Computed values

Formula; Symmetry; System; Functional; Onset of the high-absorption region (α ≥ 10/μm) [eV]; Reflectance at 589 nm [%]; Refractive index n (λ = 589 nm); Optical extinction coefficient at a wavelength of 589 nm; Refractive index n (λ = 193 nm); Optical extinction coefficient at a wavelength of 193 nm
monoclinic H4MnO2F2; C2/m; constrained to the H4CuO2F2 lattice; hybrid DFT (HSE06); 8.690; 3.745; 1.480; 0.000; 1.579; 0.024